Calculated properties

monoclinic HfO$_{2}$ in P2$_{1}$/c, Cu on the Hf site, charge -1, spin 1, about C1 symmetry, nucleus: Hf with 7 O at 2.03 to 2.26 Å, 3.79 Å from the atom with the most spin by HSE06 (remark: hardly checked against measurements for such a metal; the ground state is unsure; the isotropic part lacks core polarization) => A$_{iso}$(¹⁷⁷Hf) 13.6 MHz, ¹⁷⁷Hf dipolar HFC A$_{dip}$ (A∥ = A$_{iso}$ + 2A_dip) 1.36 MHz